## thermal ALD of Cu on Cu(111) from Cu(dmap)2, then Zn(C2H5)2, doses: 10 Pa for 2 s then 100 Pa for 10 s, with 5 s purges, dmap: 1-dimethylamino-2-propoxide
a mean-field microkinetic model on rev-vdW-DF2 (worse than guessing on published processes) results
remark: this model missed its lab check; the precursor already loosens a ligand as it lands; the model has no sink for the precursor's carbon, so any that stays limits growth; unlimited, CVD-like growth from an endless supply of gas; the outcome rests on a by-product's vapour pressure, which is very unsure
net Cu GPC at 100 °C: 1000 atoms/nm²